Calculated properties

rhombohedral SnCr2ZnO6 (#146), V_Cr⁰ (site 2 of 2), 40 atoms per supercell by r²SCAN -> calculated E_LUMO − E_HOMO 0.383 eV